Compound & Space group & System & Functional & Remark & Defect formation energy [eV] \\
\hline
HfPdCu & P4/nmm & neutral H interstitial, 24-atom cell, from the pure elements & PET-OMAD-S (machine-learned potential) & - & 0.0 \\
SrRhZnIn & R3m & neutral In-on-Zn antisite, 32-atom cell, from the pure elements & r2SCAN+SOC & doubtful: it includes the strain energy of another functional's geometry & -0.1 \\
Tl$_2$SiSe$_3$ & P$\bar{1}$, #2 & point defect V$_\text{Se}^{×}$ (site 1 of 3), 36-atom supercell, referenced to the pure elements & optB86b-vdW & doubtful: it includes the strain energy of another functional's geometry & 1.9 \\
ScPt$_5$P & P4/mmm, #123 & point defect V$_\text{Sc}^{×}$, 28-atom supercell, referenced to the pure elements & DFT (r2SCAN) & - & 5.3 \\
Mg$_3$Pd$_{12}$Ag & P4/mmm, #123 & point defect H$_\text{i}^{×}$, 32-atom supercell, referenced to the pure elements & DFT (r2SCAN) & - & -0.3 \\
VCrIr$_6$ & P$\bar{6}$m2, #187 & point defect v$_\text{Ir}^{×}$ (site 1 of 2), 24-atom supercell, referenced to the pure elements & MS-B86bl & doubtful: it includes the strain energy of another functional's geometry & 3.1 \\
ZrTa$_3$Nb$_4$ & P4/mmm, #123 & point defect V$_\text{Ta}^{×}$ (site 2 of 3), 32-atom supercell, referenced to the pure elements & DFT (r2SCAN) & doubtful & 2.6 \\
HfPd$_4$In$_3$ & I4/mmm, #139 & point defect Pd$_\text{Hf}^{×}$, 32-atom supercell, referenced to the pure elements & DFT (r2SCAN) & doubtful & 1.0 \\
SrAu$_2$ZnSn & I$\bar{4}$m2, #119 & point defect Sn$_\text{Au}^{×}$, 25-atom supercell, referenced to the pure elements & hybrid DFT (HSE06) & doubtful: it includes the strain energy of another functional's geometry & 0.3 \\
Sn$_5$Ge$_9$Si$_2$ & Cm, #8 & point defect V$_\text{Sn}^{×}$ (site 5 of 5), 48-atom supercell, referenced to the pure elements & DFT (r2SCAN) & doubtful & 2.4 \\
BaPt4Pd8 & C2/m & neutral Pd-on-Pt antisite, 26-atom cell, from the pure elements & MS-B86bl & doubtful: it includes the strain energy of another functional's geometry & 0.3 \\
Ca$_4$Cu$_3$Zn & Pmm2, #25 & point defect Cu$_\text{i}^{×}$, 32-atom supercell, referenced to the pure elements & hybrid DFT (HSE06) & doubtful: it includes the strain energy of another functional's geometry & 0.8 \\
Ti$_3$C$_2$O & C2/m, #12 & point defect V$_\text{C}^{×}$ (site 3 of 3), 36-atom supercell, referenced to the pure elements & MACE-MPA-0 (machine-learned potential) & - & 1.8 \\
Ti$_4$ZnN$_2$ & Cmcm, #63 & point defect Ti$_\text{Zn}^{×}$, 42-atom supercell, referenced to the pure elements & DFT (r2SCAN) & - & 2.1 \\
La2Pd4As3P & P-4m2 & neutral As-on-Pd antisite (site 2 of 3), 40-atom cell, from the pure elements & optB88-vdW & doubtful: it includes the strain energy of another functional's geometry & 1.9 \\
FeCoPd2 & I4/mmm & neutral Fe vacancy, 32-atom cell, from the pure elements & MACE-MPA-0 (machine-learned potential) & - & 1.5 \\
Sc$_3$Cu$_4$Sn$_2$ & P31m, #157 & point defect Sn$_\text{Sc}^{×}$, 27-atom supercell, referenced to the pure elements & hybrid DFT (HSE06) & doubtful: it includes the strain energy of another functional's geometry & 2.1 \\
Sc5IrPt4 & P4/mmm & neutral Ir vacancy, 40-atom cell, from the pure elements & r2SCAN+D3(BJ) & - & 2.1 \\
CaLa$_3$Pt$_8$ & R3m, #160 & point defect V$_\text{Pt}^{×}$ (site 2 of 4), 48-atom supercell, referenced to the pure elements & TM & doubtful: it includes the strain energy of another functional's geometry & 2.8 \\
AuSn$_5$Sb$_4$ & I4/mmm, #139 & point defect V$_\text{Sb}^{×}$ (site 1 of 2), 30-atom supercell, referenced to the pure elements & DFT (r2SCAN) & doubtful & 1.0 \\
In$_3$AsSb$_2$ & P3m1, #156 & point defect V$_\text{Sb}^{×}$ (site 1 of 4), 36-atom supercell, referenced to the pure elements & DFT-PBEsol & doubtful & 2.0 \\
Zr$_3$Ti$_3$GeSi$_2$ & P31m, #157 & point defect V$_\text{Ti}^{×}$, 27-atom supercell, referenced to the pure elements & DFT-PBEsol & - & 2.9 \\
Sn2Si3 & Cm & neutral H interstitial, 30-atom cell, Si-rich & DFT (r2SCAN) & - & 1.2 \\
CsRbPtC$_2$ & P3m1, #156 & point defect V$_\text{Cs}^{×}$, 30-atom supercell, referenced to the pure elements & DFT (r2SCAN) & - & 1.9 \\
Ga3AlP3As & Pmm2 & neutral As-on-P antisite (site 4 of 6), 32-atom cell, from the pure elements & SevenNet-l3i5 (machine-learned potential) & - & 0.2 \\
Sc$_2$InAlN$_4$ & P4/mmm, #123 & point defect V$_\text{Sc}^{×}$, 32-atom supercell, referenced to the pure elements & r2SCAN+rVV10 & doubtful: it includes the strain energy of another functional's geometry & 9.9 \\
V2MoGe6 & C222 & neutral V vacancy, 36-atom cell, from the pure elements & DFT-PBEsol & - & 2.0 \\
Ba$_3$In$_3$Ga$_2$ & P6$_3$/mmc, #194 & point defect N$_\text{i}^{×}$, 32-atom supercell, referenced to the pure elements & DFT-PBEsol & - & -0.2 \\
dimagnesium silicate & I$\bar{4}$2d, #122 & point defect V$_\text{O}^{×}$, 56-atom supercell, referenced to the pure elements & DFT-PBEsol & doubtful: the cell isn't fully relaxed & 6.0 \\
InGa2P2Sb & Cm & neutral In-on-Ga antisite (next to 2 P and 2 Sb), 36-atom cell, from the pure elements & DFT (LDA) & doubtful: it includes the strain energy of another functional's geometry & 0.3 \\
Mg$_{14}$GaSn & P$\bar{6}$m2, #187 & point defect Mg$_\text{i}^{×}$, 32-atom supercell, referenced to the pure elements & DFT (LDA) & doubtful: it includes the strain energy of another functional's geometry & 1.1 \\
MgSn$_3$O$_4$ & - & point defect V$_\text{Sn}^{×}$ (site 1 of 2) in a sheet, 32-atom supercell, referenced to the pure elements & SCAN+rVV10 & doubtful: it includes the strain energy of another functional's geometry & 3.0 \\